Simulation summary

formula; space group; functional; result
LaMgAgZn; F-43m; r2SCAN; "nearest-neighbour La–Ag distance 3.09 angstrom; nearest-neighbour La–Zn distance 3.09 angstrom; nearest-neighbour Mg–Ag distance 3.09 angstrom"
Ho6WO12; R-3, No. 148; r2SCAN; "mean atoms-in-molecules (AIM) basin volume for Ho 13.0 Å³; mean atoms-in-molecules (AIM) basin volume for W 8.7 Å³; mean atoms-in-molecules (AIM) basin volume for O 13.7 Å³"
SrNi4Ga8; I4/mmm; r2SCAN; "Sr 4d PDOS at EF (states/eV/Sr atom) 0.33; Ni 3d PDOS at EF (states/eV/Ni atom) 0.50; Ga 4s PDOS at EF (states/eV/Ga atom) 0.043; Ga 4p PDOS at EF (states/eV/Ga atom) 0.17"
TaW7; Im-3m; r2SCAN; "absorptive part of the interband relative permittivity at 0.5 eV 29; absorptive part of the interband relative permittivity at 0.75 eV 23; absorptive part of the interband relative permittivity at 1 eV 24; absorptive part of the interband relative permittivity at 1.25 eV 30; absorptive part of the interband relative permittivity at 1.5 eV 31; absorptive part of the interband relative permittivity at 2 eV 24"